Q: What does GGA-PBE give for NaNbO₃ (sodium niobium oxide) in R3m, rhombohedral ((0001) biaxial strain, ε∥ = +1.5%, ε⊥ = 0)?
A: The calculated energy band gap is 2.57 eV.
As measured, unstrained NaNbO3 (Pbcm) has a band gap of 3.4 eV (approximate typical value).

Q: What does MACE-MPA-0 (machine-learned potential) give for HfSe₂ (hafnium(IV) selenide) in Fm-3m, cubic?
A: The V/N is 23.5 Å³ per atom.

Q: What does MACE-MPA-0 (machine-learned potential) give for Br₅CdClCs₂Sn in Amm2, orthorhombic?
A: The V/N is 37.5 Å³ per atom.

Q: What does HSE06@PBE give for B₂GeO₆Pb in R-3, rhombohedral ((0001) biaxial strain, ε∥ = +3%, ε⊥ = 0)?
A: The calculated energy band gap is 4.90 eV.

Task: estimate the r²SCAN result for AsBi₄IO₄ in C2/m, monoclinic (under uniaxial strain of +1.5% in the [001] direction).
Answer: V/N 20.5 Å³ per atom

Q: What does GGA-PBEsol give for HfO₆Pb₂Ti in P4mm, tetragonal (+2% biaxial strain parallel to (001))?
A: The V/N is 13.5 Å³ per atom.

Task: estimate the LDA result for ordered AlSe₀.₅S₀.₅ in R3m, rhombohedral (remark: without LO-TO splitting).
Answer: highest optical phonon frequency at Γ 474 cm-1

Q: What does PET-OMat-S+D3(BJ) (machine-learned potential) give for a sheet of HfNBr (+3% biaxial strain in its plane) (remark: without LO-TO splitting)?
A: The highest optical phonon frequency at Γ is 602 cm-1.

Task: estimate the GGA-PBEsol result for NPY₂ in R-3m, rhombohedral (under uniaxial strain of -1.6% in the [1-100] direction).
Answer: average transverse strain 0.451 %

Q: What does AM05 give for GePdPt₃Si₃ in Pm, monoclinic (+1% biaxial strain parallel to (010))?
A: The DOS within ~0.2 eV of EF is 0.247 states/eV per atom, the E(ε) − E(0) is 1.978 meV atom⁻¹ and the average of the two in-plane principal stresses (tension taken as positive) is 2.183 GPa.

Task: estimate the GW (G0W0 from PBE) result for Mo2SSe2Te in P3m1.
Answer: calculated minimum vertical band gap 1.169 eV

Q: What does PBE+D3(BJ) give for willemite-II Si3N4 in I-43d?
A: The CBM effective mass is 0.61 m0.
In the lab, Si3N4 (amorphous) shows an electron mass of 0.5 m_e (film, approximate value).